{"formula": "K2CaSnO4", "sg": "P2/m", "case": "gap: HSE06, wavelength: 589, thickness: 500", "xc": "r2SCAN with independent particles and HSE06's gap, where absorption reaches 1 per μm", "threshold energy hν for an absorption coefficient of 1 per micron [eV]": 3.95}
{"formula": "Ga5Al(BO3)6", "sg": "P-1", "case": "gap: G0W0, wavelength: 265, thickness: 500", "xc": "r2SCAN with independent particles and G0W0's gap, where absorption reaches 1 per μm", "threshold energy hν for an absorption coefficient of 1 per micron [eV]": 7.62}